Simulation summary

At the DFT-LDA level, 4-layer WS₂ with AbA CaC BcB CbC stacking (stacking notation starts at the bottom, capitals mark anions) (remark: not checked against measurements) shows an interlayer distance between the facing atomic planes of layers 1 and 2 from the bottom of 2.937 angstrom, an interlayer distance between the facing atomic planes of layers 2 and 3 from the bottom of 2.941 angstrom and an interlayer distance between the facing atomic planes of layers 3 and 4 from the bottom of 2.944 angstrom.

At the optB86b-vdW level, the AbA BaB AbA BaB AbA stacking polytype of 5-layer MoS₂ (stacking notation starts at the bottom, capitals mark anions) (remark: not checked against measurements) shows an interlayer distance between the facing atomic planes of layers 1 and 2 from the bottom of 3.058 angstrom, an interlayer distance between the facing atomic planes of layers 2 and 3 from the bottom of 3.057 angstrom, an interlayer distance between the facing atomic planes of layers 3 and 4 from the bottom of 3.057 angstrom and an interlayer distance between the facing atomic planes of layers 4 and 5 from the bottom of 3.058 angstrom.

According to DFT-LDA, a WSe₂/MoSe₂/WSe₂ trilayer with a 3R-type lower interface and a 2H-type upper interface (AbA BcB CbC) (sites labeled bottom to top, uppercase for anions and lowercase for cations, strained to the same lattice parameter) (remark: not checked against measurements) has an interlayer distance between the facing atomic planes of layers 1 and 2 from the bottom of 3.059 angstrom and an interlayer distance between the facing atomic planes of layers 2 and 3 from the bottom of 3.057 angstrom.

At the optB86b-vdW level, a 5-layer stack of WSe2 in AbA BaB AcA CaC AcA stacking (stacking notation starts at the bottom, capitals mark anions) (remark: not checked against measurements) shows an interlayer distance between the facing atomic planes of layers 1 and 2 from the bottom of 3.188 angstrom, an interlayer distance between the facing atomic planes of layers 2 and 3 from the bottom of 3.199 angstrom, an interlayer distance between the facing atomic planes of layers 3 and 4 from the bottom of 3.189 angstrom and an interlayer distance between the facing atomic planes of layers 4 and 5 from the bottom of 3.189 angstrom.